Calculated properties

## gas-phase reaction HfI4 + NH3 → HfI3(NH2) + HI
transition-state theory on ωB97M-V//PBE0-D3(BJ) results
remark: not checked against measurements; the barrier from the reactants' complex may be much higher
log10 k_eff (s⁻¹) per molecule at 100 Pa co-reactant pressure and 200 °C: -4.4
log10 k_eff (s⁻¹) per molecule at 100 Pa co-reactant pressure and 300 °C: -3.0
log10 k_eff (s⁻¹) per molecule at 100 Pa co-reactant pressure and 400 °C: -2.0

## gaseous SnCl2(PMe3), name: dichloro(trimethylphosphine)tin
PBE0-D3(BJ)//ωB97X-D3(BJ) results
remark: not checked against measurements
IP_vert: 8.23 eV
adiabatic ionization energy: 7.80 eV
adiabatic electron affinity: 0.76 eV
E(neutral) − E(anion) at the anion's equilibrium geometry: 2.03 eV

## bare TiN(100) slab, reaction RuO4 → RuO3* + O* at a full inhibitor layer of butanal (bound by butanal → C4H7O* + ½ H2; 5.6 per nm²), in-plane cell area 1.78 nm²
r²SCAN+rVV10 results
remark: not checked against measurements; a higher saddle may lie on the way; from a constrained structure, not a true saddle; its electronic state is in doubt; the inhibitors move aside, over an unknown barrier; the top may be a constrained point on the way into the layer
apparent barrier (transition state vs. separated reactants): -0.29 eV
shift of the transition-state energy by the inhibitor, inhibited less uninhibited surface, each at its best site: 6.69 eV

## gas-phase ion-pair formation e⁻ + GeMeBr → GeMe⁺ + Br⁻ + e⁻
r²SCAN-D4//ωB97X-D3(BJ) results
remark: not checked against measurements
thermochemical threshold at 0 K: 7.44 eV

## slab model of the orthorhombic Pca21 ZrO2 (101) surface (free-standing, 12 cation layers), polar c axis, bare surfaces, positive and negative faces defined by the polarization before relaxation
r²SCAN+rVV10 results
remark: not checked against measurements; the film left that phase as it relaxed, and what it became depends on the search; the k-mesh can miss a band edge
IE (positive polar face): 6.42 eV
ionization energy of the negative polar surface: 6.41 eV
electron affinity of the positive polar surface: 2.43 eV
E_vac − E_CBM at the negative polar face: 2.42 eV
computed band gap (counting any surface states): 3.99 eV

## the reactant complex of the gas-phase oxidative addition Rh(acac)(CO) + HI → RhH(acac)I(CO), singlet; acac: acetylacetonate
ωB97M-V//ωB97X-D3(BJ) results
remark: not checked against measurements
ΔH(298 K) relative to separated reactants: -88.5 kJ/mol

## H interstitial in 1:1:2 (In:Ga:Zn) amorphous In-Ga-Zn oxide, 162-atom supercell, sample 1
DD-PBE0 results
remark: a learned potential made the glass; the activation energy is too high, to judge by measurements
migration energy for long-range transport measured from the global-minimum site, charge state +1: 1.36 eV

## Ge-H bond breaking on germanium with H2O as the attacking species (Ge(GeH3)3-H cluster, aq.), microsolvated by 3 additional waters, in pure water, direct adduct-free channel
PBE0-D3(BJ)/SMD//B3LYP-D4 results
remark: this method missed its lab check
reactant-complex free energy at 25 °C, referenced to the free reactants: 17.6 kJ/mol
ΔG(separated reactants → TS) at 25 °C for Ge–H rupture accompanied by Ge–O formation and 4 H transfers: 188.5 kJ/mol
free energy of the product complex with respect to the isolated reactants at 25 °C: 24.3 kJ/mol